Simulation summary

Crystal	System	Theory	Remark	Result
OH-passivated Si(111) with one OH per outermost Si atom	etch step (*Si)3Si(OH) + HCl(g) → (*Si)2SiCl(OH) + *SiH (HCl breaking the Si-Si back bond), 1.15 nm² cell	HSE06-D3(BJ)//r2SCAN+rVV10 with a CCSD(T) cluster correction	not checked against measurements; a proton is already shared or passed in the adsorbed state	adsorption energy before reaction (negative if bound) -0.31 eV
β-Si3N4(0001) with 6.0 F and 6.0 NH per nm²	etch step (*N)SiF3 + CH3F(g) → *N(CH3) + SiF4(g) (CH3F breaking the last Si-N back bond; once the site has reacted with 2 HF), 1.50 nm² cell	HSE06-D3(BJ)//r2SCAN+rVV10 with a ωB97M-V cluster correction	not checked against measurements	adsorption energy before reaction (negative if bound) -0.36 eV; reaction energy (from the separated reactants to the separated products) -0.71 eV; reaction energy (from the separated reactants to the adsorbed products, before desorption) -1.03 eV; desorption energy of the gaseous product 0.32 eV
bare (-111) surface of monoclinic HfO₂	reaction CCTBA → CO* + C11H10Co2O5* (dissociative adsorption), 1.31 nm² cell	HSE06-D3(BJ)//r2SCAN+rVV10	not checked against measurements; a more strongly bound state lies off this path	adsorption energy before reaction (negative if bound) -1.32 eV
dimer-reconstructed Ge(100)-(2×1) surface with each dimer atom capped by one H	etch step (*Ge)2(*GeH)GeI + I(g) → (*Ge)2GeI2 + *GeH• (I• breaking the Ge-Ge dimer bond), 1.28 nm² cell	RPBE//r2SCAN+rVV10	not checked against measurements; the radical is already chemically bound; without the halogen atom's spin-orbit coupling	adsorption energy before reaction (negative if bound) -0.42 eV